InMnO3 (space group P6_3/mmc, No. 194), under biaxial strain of -2.4% in the (0001) plane, other dimensions fixed by PBE+U (remark: not the ground state) => calculated band-gap energy 0.00 eV
KSn2Cl5 (space group I4/mcm, No. 140), P = 1 GPa by DFT (r2SCAN) => calculated band-gap energy 3.17 eV
L10 FeNi, ε = -3% along [110], all other strain components zero by DFT-LDA => calculated band-gap energy 0.00 eV
SiS2 (space group Pa-3) by HSEsol => calculated band-gap energy 0.00 eV
ZnCd3Te4 (space group P-43m), -3.6% uniaxial strain along [110] by HSE03 => calculated band-gap energy 1.57 eV
CaPbCrNbO6 (space group F-43m, No. 216) by PBE0 => calculated band-gap energy 3.88 eV
Mg2SnSiAs4 (space group I-4, No. 82), biaxial ε∥ = -3%, (110) plane by mBJ => calculated band-gap energy 1.80 eV
NbMoN2 (space group P-3m1, No. 164), under biaxial strain of +2% in the (10-10) plane, other dimensions fixed by LAK => calculated band-gap energy 0.00 eV
Pb3Sn2TiO9 (space group Pm) by hybrid DFT (HSE06) => calculated band-gap energy 3.10 eV
HfPbO4 (space group P-4m2), on the lattice of HfZrO4 by GW (G₀W₀@PBE) => calculated band-gap energy 0.97 eV
sphalerite (ZnS), biaxial ε∥ = +1.5%, (110) plane by PBEsol+D3(BJ) => calculated band-gap energy 2.24 eV; vs expt.: unstrained ZnS (zincblende, F-43m): band gap 3.66 eV (300 K, direct)
Nb6AlSb (space group Pm-3, No. 200), under uniaxial strain of +0.5% in the [111] direction by DFT (PBE) => calculated band-gap energy 0.00 eV
Mg2GaIn3O8 (space group R-3m, No. 166) by DFT (PBEsol) => calculated band-gap energy 1.96 eV
BaHfGe2Cl (space group Cc, No. 9), under uniaxial strain of -1.2% in the [100] direction by DFT (PBEsol) => calculated band-gap energy 0.00 eV
TaNb5N6 (space group Pmm2), +2% uniaxial strain along [100] by DFT (PBE) => calculated band-gap energy 0.00 eV
InAlGaN3 (space group Cm, No. 8) by HSE06@PBE => calculated band-gap energy 2.27 eV